Calculated properties

* ordered In0.75Al0.25As (P-43m), substitutional Sb impurity at the Al site (Sb_Al), ordered alloy, at the chemical-potential limit that minimizes the defect formation energy, μ_Sb = -0.02 eV and μ_Al = -1.22 eV referenced to the elements: r²SCAN+rVV10 with HSE06 band edges (remark: not checked against measurements) formation energy at the VBM for charge state +2 -0.06 eV, formation energy at the VBM for charge state +1 0.52 eV, formation energy at the VBM for charge state 0 1.50 eV, formation energy at the VBM for charge state -1 3.23 eV, energy of defect formation with the Fermi level at the gap centre 0.97 eV
* isolated neutral Ti–Bi diatomic system, lowest state found, impact parameter b = 0, vs. Ecm: scalar-relativistic PBE0 (remark: not checked against measurements) closest-approach distance at 300 eV 0.902 Å, closest-approach distance at 1000 eV 0.654 Å, closest-approach distance at 3000 eV 0.4659 Å
* amorphous In-Ga-Zn oxide (In:Ga:Zn = 1:3:6), O atom (bonded to 1 In and 2 Zn; 3.23 Å from the defect) at an O vacancy (charge 0; the missing O was bonded to 2 Ga and 1 Zn; nearest metals Ga at 1.3 Å, Ga at 1.3 Å, Zn at 3.0 Å, Zn at 3.0 Å and Zn at 3.5 Å): r2SCAN (remark: not checked against measurements; a learned potential made the glass; includes a lasting rearrangement of the glass; with the core hole its sign may differ) initial-state O 1s core-level binding energy shift relative to the O average in the defect-free film -0.67 eV, initial-state ΔBE(O 1s) vs. the same atom without the defect -0.23 eV
* aqueous conversion of [TiCl(H2O)5]³⁺ (octahedral, singlet) to [TiCl(H2O)6]³⁺ (pentagonal bipyramidal, singlet), H₂O(l) used to balance the equation: LC-ωPBE-D3(BJ)/SMD//B3LYP-D4 with no outer waters (remark: not checked against measurements) standard Gibbs energy difference (products − reactants) at 25 °C 7.9 kJ/mol
* the gas-phase dissociative ionization e⁻ + Nb(SiH3)F4 → Nb(SiH3)F3⁺ + F + 2 e⁻: r²SCAN-D4//ωB97X-D3(BJ) (remark: not checked against measurements; a ground state's spin is unsure) thermochemical threshold at 0 K 13.14 eV
* gas-phase reaction HN(CH3)2 + SiH(NH2)3 → H2 + Si(NH2)3(N(CH3)2), second reactant: a molecular model of a hydride on nitride; surface modeled: silicon nitride: ωB97X-D3(BJ) ΔS‡ (298 K, 1 bar, singlet path, vs. separated reactants) -188.0 J/(mol K), ZPE contribution to ΔH‡ relative to the separated reactants on the singlet surface -6.9 kJ/mol
* CO⁺ formation by elimination of neutral Cr(CO)2 from gas-phase Cr(CO)3⁺: ωB97M-V//ωB97X-D3(BJ) (remark: not checked against measurements; spin-contaminated) 0 K dissociation energy 9.67 eV
* Si(CH3)3(OCH(CH2N(CH3)2)(CH3)) adsorbed on Ni(111): rev-vdW-DF2 (remark: this method missed its lab check) adsorption energy (negative values indicate binding) -1.45 eV, formation energy relative to CH4(g), NH3(g), H2O(g), SiH4(g) and H2(g) 2.96 eV
* polar o-phase (Pca21) ZrO2 (011) film with 8 layers of metal ions and vacuum on both sides, spontaneous polarization along c, (1×2) supercell, 1 O²⁻/76 Å² shifted from the − face to the + face: r²SCAN+rVV10 (remark: not checked against measurements) cation layer 1–2 spacing (numbering from the +P face) 1.494 Å, cation layer 2–3 spacing (numbering from the +P face) 1.885 Å, cation layer 3–4 spacing (numbering from the +P face) 1.738 Å, cation layer 4–5 spacing (numbering from the +P face) 1.820 Å, cation layer 5–6 spacing (numbering from the +P face) 1.758 Å, cation layer 6–7 spacing (numbering from the +P face) 1.888 Å
* zinc-blende indium phosphide, substitutional Co impurity at the In site (Co_In), q = -1, 3 unpaired spins, without phonon-carrier scattering: HSE06 (partly with r²SCAN force constants) + T-matrix and Boltzmann transport (remark: the same calculation in r2SCAN missed its lab check on dopants that give free carriers; the defect's scattering is probably a little low; leaves out scattering by the defect's spin or reorientation) defect density required to reduce the lattice thermal conductivity by 10% at 300 K 1.1e+19 cm^-3, defect density required to reduce the lattice thermal conductivity by 50% at 300 K 1.5e+20 cm^-3
* reactant complex of the gas-phase reaction HfCpCl3 + SiH(NH2)3 → HfHCl3 + Si(NH2)3(cyclo[CHCHCHCHCH]), singlet; second reactant: a molecular model of a hydride on nitride; surface modeled: silicon nitride: ωB97M-V//ωB97X-D3(BJ) (remark: not checked against measurements) enthalpy change from the free reactants at 298 K -69.0 kJ/mol
* wurtzite GaN with Y on 8.33% of the cation sites, (0001) film at -3% biaxial strain, one quasi-random Ga44Y4N48 cell, single domain: LDA (remark: not checked against measurements) piezoelectric tensor element e33 0.62 C m⁻², piezoelectric tensor element e31 -0.75 C m⁻², piezoelectric tensor element e15 -0.53 C m⁻², thin-film piezoelectric stress constant e31,f (clamped) -0.95 C m⁻²